Computed values

transition-state theory on r2SCAN+rVV10 run on otherwise H-covered Si(111), reaction Si2H6(g) → SiH3* + SiH3* (dissociative adsorption) at two neighbouring top atoms (bare Si and bare Si), 1.15 nm² cell (remark: this method missed its lab check on barriers) finished: log10 of the gas-surface reaction rate in s⁻¹ per free site at a reactant gas pressure of 1 Torr and 400 °C = 0.4, log10 of the gas-surface reaction rate in s⁻¹ per free site at a reactant gas pressure of 1 Torr and 600 °C = 1.0, log10 of the gas-surface reaction rate in s⁻¹ per free site at a reactant gas pressure of 1 Torr and 800 °C = 1.4, log10 of the gas-surface reaction rate in s⁻¹ per free site at a reactant gas pressure of 1 Torr and 1000 °C = 1.7, log k (base 10, s⁻¹) referenced to the adsorbed state, T = 400 °C = 8.0, log k (base 10, s⁻¹) referenced to the adsorbed state, T = 600 °C = 8.8
transition-state theory on ωB97M-V//r2SCAN+rVV10 run on α-cristobalite SiO₂(101) slab with a surface concentration of 4.9 F atoms per nm², ligand transfer F* + SiHCl(CH3)2 → Cl* + SiHF(CH3)2, which hands Cl to a top Si atom (originally bonded to 3 O and 1 F), 1.63 nm² cell (remark: r2SCAN+rVV10 missed its lab check on barriers) finished: log10 of the rate of passing over the activation barrier in s⁻¹ per available site, gas reactant at 1 Torr, 150 °C = -17.5, log10 of the rate of passing over the activation barrier in s⁻¹ per available site, gas reactant at 1 Torr, 250 °C = -14.0, log10 of the rate of passing over the activation barrier in s⁻¹ per available site, gas reactant at 1 Torr, 350 °C = -11.6, common logarithm of the elementary-step rate constant in s⁻¹ at 150 °C, referenced to the adsorbed state = -10.6, common logarithm of the elementary-step rate constant in s⁻¹ at 250 °C, referenced to the adsorbed state = -6.3, common logarithm of the elementary-step rate constant in s⁻¹ at 350 °C, referenced to the adsorbed state = -3.4